One H2 molecule in SiBCN glass (H atomic fraction 8%, model stoichiometry Si28B24N54C8H10) (lowest-energy interstitial site of one cell, centre 2.82 Å from the nearest pristine host atom, shortest nonbonded contact H···H 2.68 Å) was studied in r2SCAN on r2SCAN+rVV10 geometries (remark: not checked against measurements; the glass is a bond-switching model; for the intact gas, which may also react with the glass), where its solution energy (relative to the free gas, negative if bound) equals -0.07 eV.
Within rev-vdW-DF2 on r2SCAN+rVV10 geometries, one H2O molecule in low-density amorphous form of SiO2 (at the minimum-energy site of one simulation cell, centre 2.82 Å from the closest atom of the guest-free glass, closest contact H···O = 2.32 Å) (remark: not checked against measurements; the glass is a bond-switching model) is found to have a solution energy (relative to the free gas, negative if bound) of -0.40 eV.
Within r2SCAN+rVV10, one He atom in HfSiO4 glass (at the minimum-energy site of one simulation cell, centre 2.7 Å from the closest atom of the guest-free glass, closest contact He···O = 2.72 Å) (remark: not checked against measurements; a learned potential made the glass) is found to have a solution energy (relative to the free gas, negative if bound) of -0.03 eV and a vibrational zero-point contribution to the solution energy E_sol of 0.02 eV.
Within r2SCAN on r2SCAN+rVV10 geometries, one HF molecule in Si22C22O33H66 model of organosilicate glass (SiCOH) with a methyl-to-silicon ratio of 1 (at one cell's lowest site, centred 2.32 Å from the nearest atom of the undisturbed glass, closest contacts H to O 1.62 Å and F to H 2.47 Å) (remark: not checked against measurements; the glass is a bond-switching model) is found to have a solution energy (relative to the free gas, negative if bound) of -0.45 eV.
K interstitial in a-Nb2O5 (q = +1, EF = Eg/2 above the VBM, average of the lowest-energy sites of all cells) was studied in DFT-r2SCAN (remark: not checked against measurements; a learned potential made the glass), where its solution energy relative to bulk K equals -3.80 eV and its solution energy relative to an isolated K atom equals -4.65 eV.
Within PBEsol on rescaled r2SCAN geometries, phosphorus at an interstitial site (P_i) in Ru (space group P6_3/mmc, #194) (most stable position, P coordination: 6 Ru, P source: P2(g)) (remark: not checked against measurements; the small cell strains the interstitial, raising its energy) is found to have an energy of solution ΔE_sol (ZPE not included) of 2.36 eV and a ΔE_sol (with r2SCAN ZPE correction) of 2.42 eV.
Copper replacing silicon (Cu_Si) in WSi2 (space group I4/mmm, #139) was studied in RPBE on r2SCAN geometries (remark: not checked against measurements; may not be converged with the cell's size), where its Cu impurity formation energy, referenced to bulk Cu and bulk Si equals 1.01 eV.
One Ar atom in hydrogenated amorphous silicon, with 10% H (modelled as H12Si108) (at one cell's lowest site, centred 2.83 Å from the nearest atom of the undisturbed glass, closest contact Ar to Si 2.98 Å) was studied in PBE0-D3(BJ) on r2SCAN+rVV10 geometries (remark: not checked against measurements; a learned potential made the glass), where its solution energy (relative to the free gas, negative if bound) equals 0.48 eV.
Al interstitial in a-La2Si2O7 (q = +3, EF = Eg/2 above the VBM, average of the lowest-energy sites of all cells) was studied in HSE06 on r2SCAN geometries (remark: not checked against measurements; a learned potential made the glass), where its solution energy relative to an isolated Al atom equals -6.77 eV.
Within r2SCAN+rVV10 on rescaled r2SCAN geometries, O trapped at a vacancy of Sc in ScAl (space group Pm-3m) (O next to 2 Al and 3 Sc, including the vacancy's formation, O taken from H2O with release of H2, removed Sc referred to the pure element) (remark: not checked against measurements; a site further from the vacancy may bind it more) is found to have an energy of solution ΔE_sol (ZPE not included) of -1.18 eV and a ΔE_sol (with r2SCAN ZPE correction) of -1.41 eV.
One HCl molecule in organosilicate glass (SiCOH) with two methyl groups to three Si (modelled as Si27C18O45H54) (at one cell's lowest site, centred 2.67 Å from the nearest atom of the undisturbed glass, closest contact H to O 1.80 Å) was studied in r2SCAN on r2SCAN+rVV10 geometries (remark: not checked against measurements; the glass is a bond-switching model), where its solution energy (relative to the free gas, negative if bound) equals -0.17 eV.
Fluorine at an interstitial site (F_i) in AlOs (space group Pm-3m, #221) (most stable position, F coordination: 2 Al + 2 Os, F precursor: HF, by-product: H2) was studied in PBEsol on rescaled r2SCAN geometries (remark: not checked against measurements), where its energy of solution ΔE_sol (ZPE not included) equals 4.22 eV and its ΔE_sol (with r2SCAN ZPE correction) equals 4.17 eV.
One N2 molecule in Al2O3 glass (at the minimum-energy site of one simulation cell, centre 1.64 Å from the closest atom of the guest-free glass, closest contact N···Al = 2.45 Å) was studied in r2SCAN+rVV10 (remark: not checked against measurements; a learned potential made the glass; bonds of the glass change; for the intact gas, which may also react with the glass), where its solution energy (relative to the free gas, negative if bound) equals 0.68 eV and its vibrational zero-point contribution to the solution energy E_sol equals 0.06 eV.
Within PBEsol on r2SCAN geometries, Pt on N's site in Ti2N (space group P42/mnm) (rich limits set by the pure elements or spontaneous vacancies, ignoring other compounds) (remark: not checked against measurements) is found to have a defect formation energy of dissolved Pt, Ti-rich chemical potentials, bulk Pt reference of 2.49 eV and a defect formation energy of dissolved Pt, N-rich chemical potentials, bulk Pt reference of 6.91 eV.
Magnesium at an interstitial site (Mg_i) in WC (space group P-6m2, #187) was studied in PBEsol on r2SCAN geometries (remark: not checked against measurements), where its solution energy of Mg relative to bulk Mg equals 9.00 eV.
Within DFT-r2SCAN, magnesium replacing silicon (Mg_Si) in TiSi2 (space group Fddd, #70) (element-rich limits at μi = μi(pure element) or where a vacancy formation energy reaches zero, other compounds neglected) (remark: not checked against measurements) is found to have a defect formation energy of dissolved Mg, Ti-rich chemical potentials, bulk Mg reference of 0.81 eV and a defect formation energy of dissolved Mg, Si-rich chemical potentials, bulk Mg reference of 1.60 eV.